First-principles data

With DFT-PBEsol, we obtain for Ti$_6$Nb$_3$FeRu$_2$ (space group Cmmm) a density ρ of 7.474 g/cm3, a nearest-neighbor distance averaged over all atoms of 2.642 angstrom, an a of 4.286 angstrom, a lattice parameter b of 12.83 angstrom, a length of lattice vector c of 6.656 angstrom and a mean bond length between the Ru site and its 8 nearest neighbours of 2.614 angstrom. Calculations on Sc$_3$Ga$_3$WO$_{12}$ (space group R3) with hybrid DFT (HSE06) yield a density ρ of 5.786 g/cm3, a nearest-neighbor distance averaged over all atoms of 1.925 angstrom, an a of 9.181 angstrom, a length of lattice vector c of 8.491 angstrom and a mean bond length between the Ga site and its 6 nearest neighbours of 2.080 angstrom. Calculations on La4SiSbS2 (space group Imma) with DFT (r2SCAN) yield a density ρ of 5.480 g/cm3, a nearest-neighbor distance averaged over all atoms of 3.043 angstrom, an a of 8.711 angstrom, a lattice parameter b of 12.32 angstrom, a length of lattice vector c of 8.690 angstrom and a mean bond length between the S site and its 6 nearest neighbours of 3.043 angstrom. Calculations on NiAgAl4 (space group P3m1) with DFT (r2SCAN) yield a density ρ of 5.122 g/cm3, a nearest-neighbor distance averaged over all atoms of 2.625 angstrom, an a of 2.835 angstrom, a length of lattice vector c of 12.78 angstrom and a mean bond length between the Ag site and its 12 nearest neighbours of 2.826 angstrom. Calculations on NbCrMo$_6$ (space group P4/mmm) with DFT (r2SCAN) yield a density ρ of 9.682 g/cm3, a nearest-neighbor distance averaged over all atoms of 2.706 angstrom, an a of 4.432 angstrom, a length of lattice vector c of 6.291 angstrom and a mean bond length between the Cr site and its 8 nearest neighbours of 2.694 angstrom. Calculations on UGa (space group Cmmm) (started as Cmcm) with DFT-PBEsol yield a density ρ of 13.42 g/cm3, a nearest-neighbor distance averaged over all atoms of 2.602 angstrom, an a of 5.350 angstrom, a lattice parameter b of 10.67 angstrom, a length of lattice vector c of 5.337 angstrom and a shortest Ga nearest-neighbor distance of 2.638 angstrom. Calculations on C4O2Se4 (space group P21/c) (at 6 GPa) with HSE06+D3 yield a density ρ of 4.326 g/cm3, a nearest-neighbor distance averaged over all atoms of 1.494 angstrom, a shortest bond length from O to its first coordination sphere of 1.206 angstrom, a maximum distance from O to its first-shell neighbors of 1.206 angstrom and a ΔV/V of -25.61 %. With DFT-PBEsol, we obtain for RbKCo4Te4 (space group C2/m) (spins alternating (110) planes) a density ρ of 6.350 g/cm3 and a nearest-neighbor distance averaged over all atoms of 2.682 angstrom. With hybrid DFT (HSE06), we obtain for La$_2$ScAlO$_6$ (space group P$\bar{6}$m2) a density ρ of 4.232 g/cm3, a nearest-neighbor distance averaged over all atoms of 2.135 angstrom, an a of 5.873 angstrom, a length of lattice vector c of 5.857 angstrom and a mean bond length between the Al site and its 6 nearest neighbours of 2.062 angstrom. With DFT-PBEsol, we obtain for CeMnOTe$_2$ (space group C2/m) a density ρ of 7.450 g/cm3, a nearest-neighbor distance averaged over all atoms of 2.439 angstrom, an a of 11.82 angstrom, a lattice parameter b of 3.999 angstrom, a length of lattice vector c of 8.803 angstrom and a conventional unit-cell parameter β of 92.61 deg. With DFT (r2SCAN), we obtain for Ag$_2$Si$_3$ (space group P$\bar{3}$m1) a density ρ of 5.384 g/cm3, a nearest-neighbor distance averaged over all atoms of 2.518 angstrom, an a of 3.692 angstrom, a length of lattice vector c of 7.838 angstrom and a mean bond length between the Ag site and its 7 nearest neighbours of 2.756 angstrom. With DFT (r2SCAN), we obtain for TaCr$_8$ (space group I4/mmm) a density ρ of 9.163 g/cm3, a nearest-neighbor distance averaged over all atoms of 2.416 angstrom, an a of 8.655 angstrom, a length of lattice vector c of 2.888 angstrom and a mean bond length between the Ta site and its 8 nearest neighbours of 2.579 angstrom.